Calculated properties

We ran r2SCAN meta-GGA on ZnGeN$_{2}$ (zinc germanium nitride) (P$\bar{4}$2c, no. 112) and found that its D$_{calc}$ is 6.08 g/cc, its signed distance to the hull of all other phases (positive above) is 31 meV/atom and its crystal binding energy relative to isolated atoms is 4.01 eV per atom.
When Lu$_{6}$VSb$_{2}$ (lutetium vanadium antimonide) (P$\bar{6}$, no. 174) is calculated with r2SCAN meta-GGA, the D$_{calc}$ is 9.55 g/cc, the signed distance to the hull of all other phases (positive above) is 89 meV/atom, the crystal binding energy relative to isolated atoms is 4.44 eV per atom and the electronic density of states at the Fermi level N(E$_{F}$) is 0.60 per eV per atom.
When Sr$_{3}$Co$_{2}$O$_{8}$ (strontium cobalt oxide) (R$\bar{3}$m, no. 166) is calculated with r2SCAN meta-GGA, the D$_{calc}$ is 4.82 g/cc, the signed distance to the hull of all other phases (positive above) is 101 meV/atom and the crystal binding energy relative to isolated atoms is 4.84 eV per atom.
We ran r²SCAN+rVV10 on Sr$_{2}$AlRuO$_{6}$ (strontium aluminum ruthenium oxide) (Fm$\bar{3}$m, no. 225) and found that its D$_{calc}$ is 5.86 g/cc, its signed distance to the hull of all other phases (positive above) is -54 meV/atom and its crystal binding energy relative to isolated atoms is 5.83 eV per atom.